Task: estimate the GFN1-xTB (tight binding) result for Pb4GeSeTe4 (R3m) (-0.8% biaxial strain in the (0001) plane).
Answer: atomic volume 28.6 Å^3/atom

Task: estimate the PBEsol result for ordered Mg0.5Zn0.5Cu3 (P4/mmm, no. 123) (+1.6% equibiaxial strain in (110)).
Answer: atomic volume 12.6 Å^3/atom

Task: estimate the PBE result for SiGe (R-3m) (+1% uniaxial strain along [11-20]).
Answer: atomic volume 22.3 Å^3/atom

Task: estimate the PBE result for La2MnAlO6 (P4/mmm, no. 123).
Answer: atomic volume 11.5 Å^3/atom

Q: What does PET-MAD-S 1.6 (machine-learned potential) give for ordered Hf0.5Ti0.5MoC2 (C2/m, no. 12) (uniaxial [010] strain of -2%)?
A: The atomic volume is 10.7 Å^3/atom.

Task: estimate the GFN1-xTB (tight binding) result for Ti2CN (P3m1, no. 156) (uniaxial [0001] strain of -2.4%).
Answer: atomic volume 9.4 Å^3/atom

Task: estimate the SevenNet-l3i5 (machine-learned potential) result for NiAs-type NiBi (P6_3/mmc, no. 194).
Answer: atomic volume 19.8 Å^3/atom

Task: estimate the PBE result for Os9Fe3B5 (Amm2, no. 38).
Answer: atomic volume 11.7 Å^3/atom

Task: estimate the SevenNet-0 (machine-learned potential) result for Sm2NbVO8 (I-4, no. 82).
Answer: atomic volume 13.2 Å^3/atom

Q: What does LDA give for ordered Cd0.5Hg0.5Te (R3m, no. 160) (uniaxial [1-100] strain of -1.5%)?
A: The atomic volume is 33.6 Å^3/atom.

Q: What does PBEsol give for Ni4Sn3Si (Pm) (-1.5% biaxial strain in the (010) plane)?
A: The atomic volume is 15.1 Å^3/atom.

Task: estimate the r²SCAN result for Hf3ZrC3N (Pmmm, no. 47).
Answer: atomic volume 12.4 Å^3/atom

Q: What does MACE-MPA-0 (machine-learned potential) give for ordered GaP0.25As0.25Sb0.5 (Cm, no. 8) (-2% equibiaxial strain in (001))?
A: The atomic volume is 25.2 Å^3/atom.

Q: What does LDA give for ordered MoSSe0.5Te0.5 (P3m1, no. 156) (+3% equibiaxial strain in (0001))?
A: The atomic volume is 20.0 Å^3/atom.

Task: estimate the LAK result for ordered Ga0.5Al0.5N (R3m, no. 160).
Answer: atomic volume 11.1 Å^3/atom

Task: estimate the PBE result for ordered Zr0.75Ti0.25O2 (Amm2, no. 38).
Answer: atomic volume 11.2 Å^3/atom